GGA-PBEsol run on SiO2(101) (α-cristobalite, 4.9 single silanols/nm²), band of the O-H stretch of OH bonded to In (one mode per cell) at the reacting site after the step In-O-H* + HfCl4 → In-O-HfCl3* + HCl (earlier: InMe3 binds at O-H and loses Me as CH4, then H2O replaces the grafted group's Me with OH, releasing CH4 (twice)), 1.6 nm² cell (remark: such values missed their lab check in r2SCAN+rVV10; another conformer than in r2SCAN+rVV10; the product may have lower forms) finished: ω_harm = 3717 cm⁻¹